First-principles data

Within RPBE, diffusion of the pair of substitutional Cl and a vacancy on Al sites along the coincidence interface of Al3Sc(111) with Ta-terminated WC-type TaN(0001) (1:4 coincidence cell, rotation angle 0°, TaN strained by -1.6% and -1.6%) (remark: the same calculation in r2SCAN missed its lab check; an idealized interface) is found to have a migration activation energy Ea,m parallel to [101̄] of 1.42 eV, a migration activation energy Ea,m parallel to [1̄21̄] of 1.42 eV, an excess migration barrier over bulk for the easiest direction of 0.00 eV and a migration barrier in the easiest direction minus the bulk's, plus the segregation energy of 0.14 eV. Bi migration by the vacancy mechanism in RuAl (Pm-3m) (on Ru's site, paired with a vacancy of Ru) was studied in RPBE on r2SCAN geometries (remark: not checked against measurements; an upper bound; activation energies built on it missed their lab check), where its migration barrier in all three dimensions equals 2.29 eV and its maximum saddle-point energy of the dopant-moving jumps, with the lowest dopant–vacancy pair as zero equals 1.64 eV. Within RPBE, diffusion of the pair of substitutional Ta and a vacancy on Si sites along the (211) twin boundary in C11b WSi2 (remark: not checked against measurements) is found to have a migration activation energy Ea,m parallel to [12̄0] of 3.22 eV, a migration activation energy Ea,m parallel to [215̄] of 3.61 eV and an excess migration barrier over bulk for the easiest direction of 1.90 eV. Zn migration by the interstitial mechanism in NbSi2 (P6222) was studied in DFT-r2SCAN (remark: not checked against measurements), where its energy barrier for migration parallel to [100] equals 0.79 eV, its migration barrier in all three dimensions equals 1.18 eV and its transition-state solution energy of Zn, highest saddle, vs. elemental bulk Zn equals 4.03 eV. Zn migration by the interstitial mechanism in Pd2Si (P-62m) was studied in optB86b-vdW on r2SCAN geometries (remark: not checked against measurements; a lower path may be missing), where its Em in the (001) plane equals 3.32 eV, its upper limit on the migration energy for diffusion in all three dimensions equals 3.44 eV and its transition-state solution energy of Zn, highest saddle, vs. elemental bulk Zn equals 3.34 eV. Ni diffusion by exchange with a vacancy in TiSi₂ (Cmcm) (on the Si site, paired with a V_Si, axes a < c < b) was studied in PBEsol on r2SCAN geometries (remark: not checked against measurements; activation energies built on it missed their lab check), where its Em in the (010) plane equals 1.36 eV, its upper limit on the migration energy for diffusion in all three dimensions equals 2.41 eV and its maximum saddle-point energy of the dopant-moving jumps, with the lowest dopant–vacancy pair as zero equals 1.36 eV. Within DFT-r2SCAN, diffusion of the pair of substitutional Ge and a vacancy on Al sites along the Σ3 (111)[1-10] symmetric tilt grain boundary in CsCl-type IrAl (remark: not checked against measurements) is found to have a migration activation energy Ea,m parallel to [11̄0] of 1.34 eV, a migration activation energy Ea,m parallel to [112̄] of 1.34 eV, an excess migration barrier over bulk for the easiest direction of -1.27 eV and a migration barrier in the easiest direction minus the bulk's, plus the segregation energy of -0.76 eV. Ge hopping between interstitial positions in TaN (P6̄m2) was studied in optB86b-vdW on r2SCAN geometries (remark: not checked against measurements), where its Em in the (001) plane equals 3.40 eV, its upper limit on the migration energy for diffusion in all three dimensions equals 5.46 eV, its transition-state solution energy of Ge, highest saddle, vs. elemental bulk Ge equals 13.25 eV, its E_int − E_min, with E_int for the true interstitial and E_min for the lowest-energy form, on a host site equals 2.74 eV and its migration barrier for purely interstitial diffusion, without occupying a host lattice site equals 1.53 eV. Pd migration by the interstitial mechanism in wurtzite BeO (P63mc) (path: the lowest for long-range travel within one plane, charge 0) was studied in DFT-r2SCAN (remark: not checked against measurements), where its barrier height for migration equals 0.62 eV, its ΔVm (> 0 if the migration barrier rises under compression) equals 1.4 Å3, its rate of change of the diffusion barrier with equibiaxial tensile strain in the (001) plane equals -15 meV/%, its lower limit over orientations of the slope of hopping barrier versus tensile strain, uniaxial loading along [100] equals -41 meV/% and its (∂Em/∂ε)_max over orientations, uniaxial stress along [100], tension positive equals 48 meV/%. Within DFT-r2SCAN, K diffusion by exchange with a vacancy in TiN (Fm3̄m) (Ti-site substitutional–vacancy pair, vacancy also on the Ti site) (remark: not checked against measurements; activation energies built on it missed their lab check) is found to have a migration barrier in all three dimensions of 3.58 eV and a maximum saddle-point energy of the dopant-moving jumps, with the lowest dopant–vacancy pair as zero of 2.12 eV. Within DFT-r2SCAN, diffusion of the interstitial H along the (114)[1-10] symmetric tilt grain boundary in C11b MoSi2 (remark: not checked against measurements) is found to have a migration activation energy Ea,m parallel to [11̄0] of 0.75 eV, a migration activation energy Ea,m parallel to [221̄] of 1.21 eV, an excess migration barrier over bulk for the easiest direction of 0.39 eV and a migration barrier in the easiest direction minus the bulk's, plus the segregation energy of -0.44 eV. Within PBEsol on r2SCAN geometries, vanadium diffusion by exchange with a vacancy in AlRh (Pm3̄m) (Rh-site substitutional–vacancy pair, vacancy also on the Rh site) (remark: not checked against measurements; an upper bound; activation energies built on it missed their lab check) is found to have a migration barrier in all three dimensions of 3.57 eV and a maximum saddle-point energy of the dopant-moving jumps, with the lowest dopant–vacancy pair as zero of 3.20 eV. Within optB86b-vdW on r2SCAN geometries, Sn diffusion by exchange with a vacancy in IrO₂ (P4₂/mnm) (Ir-site substitutional–vacancy pair, vacancy also on the Ir site) (remark: not checked against measurements; a structure wasn't relaxed in its final electronic state; activation energies built on it missed their lab check) is found to have a migration barrier in all three dimensions of 4.57 eV and a maximum saddle-point energy of the dopant-moving jumps, with the lowest dopant–vacancy pair as zero of 3.04 eV. Within DFT-r2SCAN, diffusion of the interstitial F in bulk fluorite NiSi2 (remark: not checked against measurements) is found to have a migration energy (Em) of 0.98 eV. W diffusion by exchange with a vacancy in HfB₂ (P6/mmm) (Hf-site substitutional–vacancy pair, vacancy also on the Hf site) was studied in optB86b-vdW on r2SCAN geometries (remark: not checked against measurements; a lower path may be missing; activation energies built on it missed their lab check), where its Em in the (001) plane equals 6.97 eV and its maximum saddle-point energy of the dopant-moving jumps, with the lowest dopant–vacancy pair as zero equals 6.97 eV. Ga-vacancy-assisted migration of Ga-site Fe in zinc-blende GaAs (path: the lowest for long-range travel, charge -3) was studied in DFT-HSE06, where its barrier height for migration equals 2.00 eV. Os hopping between interstitial positions in AlTi₂N (P6₃/mmc) was studied in PBEsol on r2SCAN geometries (remark: not checked against measurements), where its Em in the (001) plane equals 0.56 eV and its transition-state solution energy of Os, highest saddle, vs. elemental bulk Os equals 2.69 eV. Ir hopping between interstitial positions in TiSi (Pnma) (axes b < c < a) was studied in optB86b-vdW on r2SCAN geometries (remark: not checked against measurements), where its energy barrier for migration parallel to [010] equals 1.54 eV, its migration barrier in all three dimensions equals 1.57 eV and its transition-state solution energy of Ir, highest saddle, vs. elemental bulk Ir equals 4.64 eV. S hopping between interstitial positions in CuAu-I ordered GaInAs₂ (an ordered alloy, path: the lowest for long-range travel within one plane, charge 0) was studied in DFT-PBEsol (remark: not checked against measurements), where its barrier height for migration equals 0.78 eV. diffusion of the Mo self-interstitial along the coincidence interface of tetragonal MoSi2(110) with Ru(0001) (surface cell ratio 7:19, misorientation 4.2°, Ru strain ε1 = 1.6%, ε2 = 1.3%) was studied in RPBE (remark: the same calculation in r2SCAN missed its lab check; an idealized interface; metastable, as the host can rebuild around the defect; the defect's lowest form includes an antisite, and might come apart; a path might leave an antisite behind), where its migration activation energy Ea,m parallel to [1̄11] equals 2.23 eV, its Ea for in-plane migration perpendicular to [1̄11] equals 2.23 eV, its excess migration barrier over bulk for the easiest direction equals 0.97 eV and its migration barrier in the easiest direction minus the bulk's, plus the segregation energy equals -2.34 eV. Na migration by the interstitial mechanism in TiTaN2 (I41/amd) (an ordered alloy) was studied in RPBE on r2SCAN geometries (remark: not checked against measurements), where its energy barrier for migration parallel to [100] equals 1.05 eV, its migration barrier in all three dimensions equals 1.16 eV, its transition-state solution energy of Na, highest saddle, vs. elemental bulk Na equals 9.39 eV, its E_int − E_min, with E_int for the true interstitial and E_min for the lowest-energy form, on a host site equals 0.45 eV and its migration barrier for purely interstitial diffusion, without occupying a host lattice site equals 0.68 eV. Be migration by the vacancy mechanism in Rh (Fm-3m) (on Rh's site, paired with a vacancy of Rh) was studied in RPBE on r2SCAN geometries (remark: not checked against measurements), where its migration barrier in all three dimensions equals 1.08 eV, its maximum saddle-point energy of the dopant-moving jumps, with the lowest dopant–vacancy pair as zero equals 0.43 eV and its binding energy of the solute–vacancy pair (positive values mean binding) equals 0.03 eV. Vanadium hopping between interstitial positions in cubic BN (path: the lowest for long-range travel, charge +2) was studied in DFT-HSE06 (remark: a change of spin could lower the barrier; not checked against measurements), where its barrier height for migration equals 1.96 eV. Within PBEsol on r2SCAN geometries, Be hopping between interstitial positions in Ta (Im3̄m) (remark: not checked against measurements; activation energies built on it missed their lab check) is found to have a migration barrier in all three dimensions of 0.28 eV.